DFT results

Within DFT (r2SCAN), monoclinic VCrS3 (P21/m, #11) is found to have a ΔE to next VB (same spin) of 0.39 eV.